DFT results

crystal & symmetry & method & V/N [Å3/atom] \\
\hline
SrYMg2Au4 & R-3m & DFT (r2SCAN) & 22.8 \\